First-principles data

At the r2SCAN ΔSCF level, the (Al_{Si} + V_{O}) complex in alpha-quartz SiO₂ (charge -1, atom: O with 1 Si at 1.58 Å and 1 Al at 1.74 Å, 1.7 Å from the defect) (remark: such values missed their lab check) shows a core-level O 1s binding-energy shift (relative to the perfect crystal) of -2.43 eV, an initial-state part of the O 1s shift (relative to the perfect crystal) of -2.17 eV and a final-state (screening) part of the O 1s shift (relative to the perfect crystal) of -0.26 eV.
According to r2SCAN ΔSCF, an O atom (neighbours Zn at 2.00 Å (which has 4 O), Zn at 2.03 Å (4 O), Zn at 2.07 Å (4 O), In at 2.21 Å (6 O); 3.42 Å from the defect) at an O vacancy holding one H (charge +1; as H on metal; the missing O was bonded to 1 In and 3 Zn; nearest metals Zn at 1.9 Å, In at 1.9 Å, Zn at 2.1 Å, Zn at 2.6 Å and Zn at 3.3 Å) in amorphous In-Zn-O with In:Zn = 1:1 (remark: not checked against measurements; a learned potential made the glass; without the cell's charged background, about 0.2 eV higher per unit of positive charge) has a core-level O 1s binding-energy shift (relative to its element's mean in the defect-free film) of 0.21 eV.
At the HSE06 ΔSCF level, an O atom (bonded to 2 Ga at 1.78 to 1.93 Å and 1 Al at 1.92 Å; 2.7 Å from the defect's centre; 0.7 Å into the amorphous InGaZnO4 from the interface) at an O vacancy with added F (charge +1; 2.3 Å into the amorphous InGaZnO4 from the interface) in a stack of non-crystalline Al₂O₃ layer over a non-crystalline InGaZnO₄ underlayer (remark: atoms' shifts narrowly missed their lab check; one small model of the interface) shows a core-level O 1s binding-energy shift (relative to the mean line inside the amorphous InGaZnO4 without the defect) of 0.64 eV.
According to PBEsol ΔSCF on r2SCAN geometries, the Zr_{Mg} defect in rocksalt MgO (charge +2, atom: O with 1 Zr at 2.09 Å and 5 Mg at 2.16 to 2.17 Å, 2.1 Å from the defect) (remark: such values missed their lab check) has a core-level O 1s binding-energy shift (relative to the perfect crystal) of 1.44 eV.
According to LAK ΔSCF on r2SCAN geometries, an O atom (neighbours Ga at 1.83 Å (which has 5 O), In at 2.11 Å (6 O), In at 2.13 Å (5 O)) in reduced-density amorphous InGaZnO₄ (ρ = 5.53 g cm⁻³) (defect-free, quenched sample 2) (remark: not checked against measurements; a learned potential made the glass) has a core-level O 1s binding-energy shift (relative to its element's mean in the defect-free film) of -0.49 eV.
According to r2SCAN ΔSCF, an O atom (of a hydroxyl; neighbours Ga at 1.90 Å (which has 4 O), Ga at 1.96 Å (4 O); H at 0.995 Å; 0.99 Å from the defect) at an O vacancy holding two H (charge +2; as one H on metal and a hydroxyl; the missing O was bonded to 2 In and 1 Ga; nearest metals Ga at 1.9 Å, In at 2.1 Å, In at 2.2 Å, Ga at 3.2 Å and Ga at 3.2 Å) in amorphous In-Ga-Zn-O (In:Ga:Zn = 1:3:2) (remark: a learned potential made the glass; without the cell's charged background, about 0.2 eV higher per unit of positive charge) has a core-level O 1s binding-energy shift (relative to its element's mean in the defect-free film) of 1.47 eV.
At the r2SCAN ΔSCF level, Ta on Al's site in alpha-Al2O3 [R-3c] (charge +2, atom: O with 3 Al at 1.89 to 2.08 Å and 1 Ta at 1.91 Å, 1.9 Å from the defect) (remark: such values missed their lab check) shows a core-level O 1s binding-energy shift (relative to the perfect crystal) of 1.54 eV, an initial-state part of the O 1s shift (relative to the perfect crystal) of 2.06 eV and a final-state (screening) part of the O 1s shift (relative to the perfect crystal) of -0.52 eV.
At the LAK ΔSCF on r2SCAN geometries level, an O atom (neighbours In at 2.15 Å (which has 5 O), In at 2.16 Å (4 O), In at 2.23 Å (5 O), In at 2.30 Å (7 O); 2.69 Å from the defect) at an O vacancy holding two H (charge 0; as two H on metals; the missing O was bonded to 4 In; nearest metals In at 2.1 Å, In at 2.4 Å, In at 2.7 Å, In at 2.8 Å and In at 3.5 Å) in am-In₂O₃ (remark: not checked against measurements; a learned potential made the glass; includes a lasting rearrangement of the glass) shows a core-level O 1s binding-energy shift (relative to its element's mean in the defect-free film) of 0.25 eV.
At the LAK ΔSCF on r2SCAN geometries level, an O atom (neighbours Ga at 1.92 Å (which has 4 O), Zn at 1.97 Å (4 O), Zn at 1.99 Å (4 O), Zn at 2.05 Å (4 O); 2.48 Å from the defect) at an O vacancy (charge +2; the missing O was bonded to 1 In and 3 Zn; nearest metals Zn at 2.0 Å, Zn at 2.0 Å, Zn at 2.3 Å, In at 2.4 Å and In at 3.3 Å) in amorphous In-Ga-Zn oxide (In:Ga:Zn = 1:1:2) (remark: not checked against measurements; a learned potential made the glass; includes a lasting rearrangement of the glass; without the cell's charged background, about 0.2 eV higher per unit of positive charge) shows a core-level O 1s binding-energy shift (relative to its element's mean in the defect-free film) of 0.88 eV.
At the r2SCAN ΔSCF on r2SCAN+rVV10 geometries level, an O atom (bonded to 2 Si and Ti of the surface) of reacted O2 (split into 2 × O (on Si and Ti)) on bare (001) surface of C54-TiSi₂ (coverage 0.64 per nm²) (remark: not checked against measurements; the thin slab distorts; the surface is metastable, as it has a lower form; other products may be lower) shows a core-level O 1s binding-energy shift (relative to O bonded to 2 H in gaseous H2O, after adding the adsorbate-free surface's work function) of -4.71 eV, an initial-state part of the O 1s shift (relative to O bonded to 2 H in gaseous H2O, after adding the adsorbate-free surface's work function) of 0.43 eV and a final-state (screening) part of the O 1s shift (relative to O bonded to 2 H in gaseous H2O, after adding the adsorbate-free surface's work function) of -5.14 eV.
At the HSE06 ΔSCF on r2SCAN geometries level, an O atom (of a hydroxyl; neighbours Zn at 1.99 Å (which has 4 O), Zn at 2.04 Å (4 O), Zn at 2.10 Å (5 O); H at 0.966 Å; 0.97 Å from the defect) at interstitial H (charge +1; as a hydroxyl; nearest metals Zn at 2.3 Å, Zn at 2.4 Å, Zn at 2.4 Å, Zn at 2.5 Å and Zn at 2.9 Å) in amorphous In-Zn-O with In:Zn = 1:5 (remark: a learned potential made the glass; includes a lasting rearrangement of the glass; without the cell's charged background, about 0.2 eV higher per unit of positive charge) shows a core-level O 1s binding-energy shift (relative to its element's mean in the defect-free film) of 1.70 eV.
According to HSE06 ΔSCF on r2SCAN geometries, an O atom (neighbours Ga at 1.87 Å (which has 4 O), In at 2.17 Å (5 O), In at 2.21 Å (6 O); 2.96 Å from the defect) at an O vacancy (charge 0; the missing O was bonded to 1 In, 1 Ga and 2 Zn; nearest metals Ga at 1.7 Å, Zn at 1.8 Å, Zn at 1.9 Å, In at 2.6 Å and Ga at 3.3 Å) in amorphous In-Ga-Zn oxide (In:Ga:Zn = 3:1:2) (remark: not checked against measurements; a learned potential made the glass) has a core-level O 1s binding-energy shift (relative to its element's mean in the defect-free film) of 0.22 eV.